When intermetallic Nb$_3$Mo$_3$PtAl in Pmm2 ((100) biaxial strain, ε = -1.5%) is calculated with PET-MAD-S 1.6 (machine-learned potential), the volume is 16 Å³/atom.
When intermetallic TaW in Cmmm (ε_[010] = -3%, uniaxial) is calculated with GGA-PBEsol, the volume is 16 Å³/atom.
When intermetallic MoFeCuMg in P4mm is calculated with GGA-PBEsol, the density of states within about 0.2 eV of the Fermi level is 0.701 states/eV per atom, the mean Fermi velocity is 3.176 10⁵ m/s, the spin polarisation near the Fermi level is -32.51 % and the largest spin moment on one atom is 2.418 μB.
We ran GGA-PBE on iron monoantimonide (FeSb) in P6$_3$/mmc (FM state) and found that its energy of formation is 0.0 eV/atom. Experiment gives FeSb (P63/mmc) a formation enthalpy of -10 kJ/mol.
When Al$_2$AsP in R3m (at 0.5 gigapascals) is calculated with GGA-PBE (remark: without LO-TO splitting), the top optical phonon is 411 cm-1.
We ran SCAN on Cd$_2$SSe in P$\bar{4}$m2 ((001) biaxial strain, ε = +1.5%) (remark: doubtful: the result may have an error that comes from the set-up or the analysis) and found that its lowest optical phonon at the zone centre (negative if imaginary) is 70.96 cm⁻¹.
We ran GGA-PBEsol on CuInV$_2$O$_6$ (copper indium vanadium oxide) in P4/mmm (remark: doubtful) and found that its net moment is 0.1 μB/atom.
We ran non-SCC DFTB (tight binding) on β-tridymite SiO2 in P63/mmc (-3% biaxial strain in the (11-20) plane) and found that its energy relative to the unstrained cell is 21.30 meV/atom and its mean in-plane stress, positive in tension is -6.857 GPa.